Simulation summary

Formula  System  Method  Remark  Adsorption energy before reaction (negative if bound) [eV]  Reaction energy (from the separated reactants to the separated products) [eV]  Reaction energy (from the separated reactants to the separated products, at the best site found) [eV]  Reaction energy (from the separated reactants to the adsorbed products, before desorption) [eV]  Desorption energy of the gaseous product [eV]
α-cristobalite SiO2(101) with 4.9 single silanols per nm²  reaction O-AlMe(OiPr)* + H2O2 → O-Al(OMe)(OiPr)* + H2O (oxidant's insertion; following O-H* + AlMe2(OiPr) → O-AlMe(OiPr)* + CH4; the grafted Al is bonded to one O and one OH of the surface), 1.63 nm² cell  r²SCAN+rVV10  not checked against measurements  -0.86  -3.76  -3.84  -4.34  0.58